{"formula": "Si-doped Cu Σ5 (310)[001] symmetric tilt grain boundary (fcc)", "case": "areal solute density 1/0.81 nm⁻²", "xc": "r2SCAN meta-GGA", "remark": "this method missed its lab check", "segregation energy at the most stable site, relative to a substitutional site in bulk Cu (negative = favorable segregation) [eV]": -0.35}